First-principles data

Ta2NbIn2S6 (C2) by HSE => density of states N(E) averaged over approximately EF ± 0.4 eV 0.208 states/eV per atom
InSe4Sn2 (No. 122), neutral missing In atom, 28 atoms/cell by GGA-PBEsol => density of states N(E) averaged over approximately EF ± 0.4 eV 0.364 states/eV per atom